DFT results

rev-vdW-DF2//r2SCAN+rVV10 gives atomic H adsorbed on a-HfO<sub>2</sub> with 6.7 OH nm⁻² (0.84 adsorbates per nm²) (remark: not checked against measurements; one small patch, and a learned potential made the glass) an adsorption energy, defined as E(adsorbate/surface) − E(surface) − E(free adsorbate) of -0.75 eV and an adsorption energy with respect to 1/2 H<sub>2</sub>(g) of 1.68 eV.

rev-vdW-DF2 predicts that 1,3-dimethylimidazol-2-ylidene adsorbed on bare W(110) (adsorbed without dissociation, 0.88/nm²) (remark: the same calculation in r2SCAN+rVV10 missed its lab check) has an adsorption energy, defined as E(adsorbate/surface) − E(surface) − E(free adsorbate) of -3.67 eV.

RPBE-D3//r2SCAN+rVV10 gives adsorption of Al(acac)3 on hydroxylated α-Al<sub>2</sub>O<sub>3</sub>(0001) carrying 15.3 bridging OH per nm² (adsorbed without dissociation, 0.73/nm²) (remark: not checked against measurements) an adsorption energy, defined as E(adsorbate/surface) − E(surface) − E(free adsorbate) of -1.01 eV.

r2SCAN+rVV10 gives SiH3(NEt2) adsorbed on bare Si(100), with buckled dimers (p(2×2)) (adsorbed without dissociation, 0.85/nm²) (remark: this method missed its lab check; at best metastable, as a reacted form is lower in r2SCAN+rVV10) an adsorption energy, defined as E(adsorbate/surface) − E(surface) − E(free adsorbate) of -1.72 eV.

r2SCAN+rVV10 predicts that GaMe2Cl adsorbed on α-cristobalite SiO2(101) with 4.9 single silanols per nm² (adsorbed without dissociation, 0.61/nm²) (remark: this method missed its lab check; counts from the monomer, though the vapour can be largely dimers) has an adsorption energy, defined as E(adsorbate/surface) − E(surface) − E(free adsorbate) of -1.14 eV.

r2SCAN+rVV10 predicts that MoOCl<sub>4</sub> adsorbate on a clean RuAl(110) substrate (adsorbed without dissociation, 1.00/nm²) (remark: this method missed its lab check; at best metastable, as a reacted form is lower in r2SCAN+rVV10) has an adsorption energy, defined as E(adsorbate/surface) − E(surface) − E(free adsorbate) of -4.28 eV.

r2SCAN+rVV10//rev-vdW-DF2 gives HCl adsorbed on Ru(0001) precovered with 7.9 Cl per nm² (1.02 nm² cell) (remark: the same calculation in rev-vdW-DF2 missed its lab check on clean surfaces) an energy of adsorption (negative = exothermic) of -0.17 eV.

rev-vdW-DF2 gives N<sub>2</sub>H<sub>4</sub> on CH<sub>2</sub>CHCH<sub>2</sub>/Rh(111) at a precoverage of 3.0 CH<sub>2</sub>CHCH<sub>2</sub>/nm² (A = 1.01 nm²) (remark: this method missed its lab check on clean surfaces) an energy of adsorption (negative = exothermic) of -1.02 eV and a ΔE<sub>ads</sub> relative to the clean surface (positive = weaker adsorption) of 0.54 eV.